Computed values

WC gives Na2Li2SSe (space group No. 99) a formation enthalpy of -1.27 eV atom⁻¹. PET-OMat-S (machine-learned potential) predicts that Ga4AlBN2As4 (space group No. 8) has a formation enthalpy of -0.07 eV atom⁻¹. r2SCAN meta-GGA predicts that L21 CeAu2In has an electronic DOS in a window of about ±0.2 eV centered on the Fermi energy of 0.681 states/eV per atom, a ⟨v_F⟩ of 4.825 10⁵ m/s, a spin polarization P close to the Fermi level of 26.98 % and a maximum site-projected spin moment of 0.916 μ_B. HSEsol predicts that Y2OH4 (space group No. 166) has a theoretical band gap E_g of 1.56 eV. DD-r²SCANH predicts that BaCa2PSb (space group No. 99) has a theoretical smallest direct gap of 2.687 eV. r²SCAN+SOC predicts that La3ScS4 (space group No. 65) (on the lattice of La3YS4) has an electronic DOS in a window of about ±0.2 eV centered on the Fermi energy of 0.563 states/eV per atom. r2SCAN meta-GGA gives Ta2ZrVN4 (space group No. 99) (remark: not the ground state; doubtful) a theoretical density of 10.96 g/cc, a mean distance to the closest neighbouring atom of 2.153 angstrom, a length of lattice vector a of 3.075 angstrom, a cell parameter along the c axis of 8.971 angstrom and a mean distance between the zirconium site and the 6 closest atoms of 2.222 angstrom. r2SCAN meta-GGA predicts that Hf4N (space group No. 221) (-0.75% uniaxial strain along [001]) has an electronic DOS in a window of about ±0.2 eV centered on the Fermi energy of 0.840 states/eV per atom, an energy relative to the unstrained structure of 0.575 meV/atom and an axial stress under uniaxial loading (tensile positive) of -1.298 GPa. DFT (PBEsol) predicts that CdZnS2 (space group No. 156) (+2% biaxial strain in the (0001) plane) has an average volume per atom of 22.4 A^3/atom. DFT (PBEsol) gives TiWAl (space group No. 63) (on the lattice of VWAl) an EPC constant λ of 0.750 and an electron MFP at 300 K of 3.262 nm. PET-OMat-S (machine-learned potential) predicts that NiCuAl2 (space group No. 225) has a lowest zone-center optical phonon frequency (negative if imaginary) of 142.8 1/cm. r2SCAN meta-GGA predicts that YGaO2S (space group No. 99) (on the lattice of YAlO2S) has a mean distance to the closest neighbouring atom of 2.058 angstrom and a mean distance between the gallium site and the 4 closest atoms of 1.944 angstrom. rVV10 predicts that Se5S3 (space group P1) has an average volume per atom of 27.6 A^3/atom. HSE06 hybrid DFT gives GaTiO (space group P4/nmm) an electronic DOS in a window of about ±0.2 eV centered on the Fermi energy of 0.320 states/eV per atom, a Voigt–Reuss–Hill shear modulus of 51.08 GPa, a Young's modulus (Voigt–Reuss–Hill average) of 130.9 GPa, a stiffness matrix element C11 of 82.45 GPa, a stiffness matrix element C12 of 63.83 GPa and a stiffness matrix element C13 of 54.70 GPa. In experiments on unstrained ZnS (2H, P63mc), the band gap is 3.91 eV (2 K, gap at Gamma). HSE06 hybrid DFT predicts that wurtzite zinc sulfide (space group No. 186) (-1% biaxial strain in the (10-10) plane) has a theoretical smallest direct gap of 3.348 eV. r2SCAN meta-GGA predicts that NaCdClBr2 (space group P21/m) (remark: without LO-TO splitting) has a highest-frequency Γ mode without LO–TO splitting of 239 1/cm.